DFT results

Task: estimate the r2SCAN+rVV10 result for Rb2CuVSe4 (Fddd).
Answer: ΔEf -1.06 eV/atom

Task: estimate the r2SCAN+rVV10 result for LiAl5Te8 (C2).
Answer: ΔEf -0.61 eV/atom

Q: What does r2SCAN give for Ba3GeO5 (I4/mcm)?
A: The ΔEf is -2.74 eV/atom.

Task: estimate the r2SCAN+rVV10 result for Al2GaIr4KGe (P4/nmm, no. 129).
Answer: ΔEf -0.64 eV/atom

Task: estimate the r2SCAN result for CoFeAs (P-62m, no. 189).
Answer: ΔEf -0.03 eV/atom

Task: estimate the r2SCAN result for Zr2HfGe (P42/n, no. 86).
Answer: ΔEf -0.56 eV/atom

Task: estimate the r2SCAN result for BeCuGePN4 (I-4, no. 82).
Answer: ΔEf -0.51 eV/atom

Q: What does r2SCAN+rVV10 give for PtSiS (P213, no. 198)?
A: The ΔEf is -0.80 eV/atom.

Q: What does r2SCAN+U give for Ge7V3O20 (Cmmm, no. 65)?
A: The ΔEf is -2.08 eV/atom.

Task: estimate the r2SCAN result for Ga4Pt3Fe (R3, no. 146).
Answer: ΔEf -0.49 eV/atom

Task: estimate the r2SCAN+rVV10 result for MoB4 (molybdenum tetraboride) (P-3m1, no. 164).
Answer: ΔEf -0.26 eV/atom

Q: What does r2SCAN give for chalcopyrite copper aluminum telluride?
A: The ΔEf is -0.42 eV/atom.

Task: estimate the r2SCAN result for PtSbAs (P213, no. 198).
Answer: ΔEf -0.54 eV/atom

Task: estimate the r2SCAN+rVV10 result for Be6CsSi9P15 (Cm, no. 8).
Answer: ΔEf -0.43 eV/atom

Task: estimate the r2SCANh result for Mo6La3PbO24 (P1, no. 1).
Answer: ΔEf -2.47 eV/atom

Task: estimate the r2SCAN result for Be3WN4 (Pmn21).
Answer: ΔEf -0.98 eV/atom

Task: estimate the r2SCAN result for CuMo6Ti4C8As3 (Aem2, no. 39).
Answer: ΔEf -0.43 eV/atom

Task: estimate the r2SCAN result for Mg2RhCu3 (R-3m).
Answer: ΔEf -0.22 eV/atom

Q: What does r2SCAN give for Au38Y18Cs (Fmm2, no. 42)?
A: The ΔEf is -0.86 eV/atom.

Task: estimate the r2SCAN result for TaTi4N5 (C2/m, no. 12) (no spin).
Answer: ΔEf -1.77 eV/atom

Task: estimate the r2SCAN+rVV10 result for ThPbCl6 (P-1, no. 2) (no spin).
Answer: ΔEf -2.11 eV/atom

Task: estimate the r2SCAN result for ordered Sc0.8In0.2N (R-3m, no. 166).
Answer: ΔEf -1.71 eV/atom

Q: What does r2SCAN give for Pt6ReGe (Fm-3m, no. 225)?
A: The ΔEf is -0.05 eV/atom.

Task: estimate the r2SCAN result for Hf2ThO6 (P-31m, no. 162).
Answer: ΔEf -3.82 eV/atom

Q: What does r2SCAN give for Ba24AgIn16P31 (P1)?
A: The ΔEf is -0.99 eV/atom.

Task: estimate the HSE06 result for Se6S (C2, no. 5).
Answer: ΔEf 0.01 eV/atom

Task: estimate the r2SCAN result for Cu3SbTe (P4/nmm, no. 129).
Answer: ΔEf -0.03 eV/atom

Task: estimate the r2SCAN result for Hf4P3N2 (P63/mmc, no. 194).
Answer: ΔEf -1.56 eV/atom

Task: estimate the r2SCAN result for Zn24Ir8B (P-1, no. 2).
Answer: ΔEf -0.20 eV/atom

Q: What does r2SCAN give for Bi7PdZr3 (Pnma, no. 62)?
A: The ΔEf is -0.33 eV/atom.

Q: What does r2SCAN+rVV10 give for GaBaC3 (P6/mmm, no. 191)?
A: The ΔEf is -0.31 eV/atom.

Task: estimate the r2SCAN+rVV10 result for InLiSiTeSe3 (P1, no. 1).
Answer: ΔEf -0.71 eV/atom